Simulation summary

FeIr2Al4 [R-3m] by r2SCAN with spin–orbit coupling -> magnetic anisotropy constant K -2.14 MJ/m³, magnetocrystalline energy -1.4 meV per magnetic atom, spin contribution to the magnetization 0.27 T
Ba3MnTa2O9 [P-3m1] by r2SCAN+U -> band gap pressure coefficient -60.9 meV/GPa, calculated dE_g/d ln V 8.96 eV, calculated dE_g^dir/d ln V 8.97 eV, logarithmic derivative of the magnetic moment with respect to volume 0.06, bulk modulus B 147 GPa
MgRh3Zn2 [#123] by r2SCAN meta-GGA -> zz component of the Mg electric-field-gradient tensor in its principal axis system 0.13 ×10²¹ V/m², (Vxx − Vyy)/Vzz at the Mg site 0.00, abs(CQ) for Mg 0.603 MHz, max. NQR freq. (Mg) 0.181 MHz, zz component of the Zn electric-field-gradient tensor in its principal axis system -0.14 ×10²¹ V/m², (Vxx − Vyy)/Vzz at the Zn site 0.00
W2CoB2 [#71] by r2SCAN meta-GGA -> W 5d PDOS at EF (states/eV/W atom) 0.51, Co 3d PDOS at EF (states/eV/Co atom) 1.05, B 2p PDOS at EF (states/eV/B atom) 0.096
Mg6Pd2Bi [Immm] by r2SCAN meta-GGA -> ε′(633 nm) -14, imaginary relative permittivity (2nk) at 633 nm 17
Ni3Sb4O6F6 [I-43m] by r2SCAN+U -> avg. Bader charge (Ni) 1.45 e, avg. Bader charge (Sb) 2.06 e, avg. Bader charge (O) -1.30 e, avg. Bader charge (F) -0.80 e
CsHBrCl [#46] by r2SCAN+rVV10 -> hull distance 3 meV atom⁻¹, cohesive energy (E_coh) 2.84 eV atom⁻¹, crystal density 3.30 g/cm3
Sc4MgPdGa2 [#166] by r2SCAN meta-GGA -> reflectivity at 450 nm 49 %, reflectivity at 550 nm 51 %, reflectivity at 633 nm 55 %, reflectivity at 650 nm 55 %
Mg14ZrSn [#38] by r2SCAN meta-GGA -> shear modulus μ 21.2 GPa, tensile modulus 55.1 GPa, negative ratio of transverse to axial strain 0.30, crystal density 2.55 g/cm3, bulk modulus B 45.7 GPa, universal elastic anisotropy index 0.51
NH4Cu(HSeO3)2Cl [#62] by r2SCAN meta-GGA -> magnetization M 0.00 μB per atom
CoGe [#194] by r2SCAN meta-GGA -> volume per atom 13.4 Å3/atom
CsLi2LaI6 [#148] by r2SCAN+rVV10 -> minimum Li–I interatomic distance 3.00 Å, minimum La–I interatomic distance 3.16 Å, minimum Cs–I interatomic distance 3.81 Å
Ca2AlO3F [#129] by r2SCAN meta-GGA -> avg. Bader charge (Ca) 1.60 e, avg. Bader charge (Al) 2.58 e, avg. Bader charge (O) -1.63 e, avg. Bader charge (F) -0.88 e
Zr4Ni2N [#227] by r2SCAN meta-GGA -> elastic constant C11 271 GPa, elastic constant C12 97.4 GPa, elastic constant C44 66.8 GPa
BaPd2GaSb [P4/nmm] by r2SCAN meta-GGA -> avg. Bader vol. (Ba) 25.4 Å³, avg. Bader vol. (Pd) 22.6 Å³, avg. Bader vol. (Ga) 17.9 Å³, avg. Bader vol. (Sb) 26.2 Å³
Cs4RbK3H8 [#166] by r2SCAN+rVV10 -> avg. Bader charge (Cs) 0.75 e, avg. Bader charge (Rb) 0.77 e, avg. Bader charge (K) 0.79 e, avg. Bader charge (H) -0.77 e
Sr3MgSi2O8 [#15] by r2SCAN meta-GGA -> m*h (∥ [10−1]) 5.1 m_e, hole effective mass along a direction 20° from [101] 8.1 m_e, mh* along b 9.7 m_e
C14H18BrClN2 [#2] by r2SCAN+rVV10 -> bulk modulus 12 GPa
Ba3Pd2Zn3 [#63] by r2SCAN meta-GGA -> reflectivity at 450 nm 51 %, reflectivity at 550 nm 55 %, reflectivity at 633 nm 58 %, reflectivity at 650 nm 59 %
CsRbLi4As2 [#25] by r2SCAN+rVV10 -> volume per atom 25.6 Å3/atom
MgSbS2Cl [C2/m] by r2SCAN+rVV10 -> volume per atom 22.3 Å3/atom
Pt3In2Sb [#63] by r2SCAN meta-GGA -> Fermi-level density of states g(EF) in the presence of SOC 0.39 per eV per atom
Sr2N [#166] by r2SCAN+rVV10 -> CIELAB lightness 54, CIELAB a* 2, CIELAB yellow-blue coordinate b* -9, C*ab 9
Sr4NiCoFe2O12 [#8] by r2SCAN+U -> zz component of the Ni electric-field-gradient tensor in its principal axis system 0.33 ×10²¹ V/m², (Vxx − Vyy)/Vzz at the Ni site 0.12, abs(CQ) for Ni 1.29 MHz, max. NQR freq. (Ni) 0.647 MHz, zz component of the Co electric-field-gradient tensor in its principal axis system 10.5 ×10²¹ V/m², (Vxx − Vyy)/Vzz at the Co site 0.02
AlGeTe [#166] by r2SCAN+rVV10 -> effective mass of electrons in the (001) plane 0.070 m_e, electron effective mass along the c axis 0.56 m_e
AuCu3-type ThSn3 by r2SCAN meta-GGA -> reflectance dip wavelength 700 nm, minimum reflectance of the dip 62 %
BiInO3 [#33] by r2SCAN shifted to the HSE06 gap with spin–orbit coupling -> long-wavelength refractive index 2.31, electronic part of the relative permittivity (εel) 5.34, n at 589 nm 2.42, birefringence Δn at long wavelengths 0.081, birefringence value (Δn) at λ = 589 nm 0.097, Vd 16
DyCuGe [#186] by r2SCAN meta-GGA -> elastic constant C11 207 GPa, elastic constant C12 65.5 GPa, elastic constant C13 70.8 GPa, elastic constant C33 86.4 GPa, elastic constant C44 73.6 GPa
D03 CrFe3 by r2SCAN meta-GGA -> plasma frequency ωp 4.06 eV, rms Fermi velocity ⟨v_F²⟩^(1/2) 3.15 ×10⁵ m/s, λ × ρ0 10.4 ×10⁻¹⁶ Ω m², spin polarization of the current 61 %
NaSn(C2O4)F·H2O [#2] by r2SCAN+rVV10 -> band gap pressure coefficient -14.8 meV/GPa, calculated dE_g/d ln V 0.27 eV, calculated dE_g^dir/d ln V 1.56 eV, bulk modulus B 18.3 GPa
Ba2RuIr3O12 [Cm] by r2SCAN meta-GGA -> magnitude of ms(Ru) with SOC 1.20 μ_B
Sr2LaZn2 [#127] by r2SCAN meta-GGA -> ε″ (interband, 0.5 eV) 63, ε″ (interband, 0.75 eV) 34, ε″ (interband, 1 eV) 28, ε″ (interband, 1.25 eV) 26, ε″ (interband, 1.5 eV) 18, ε″ (interband, 2 eV) 15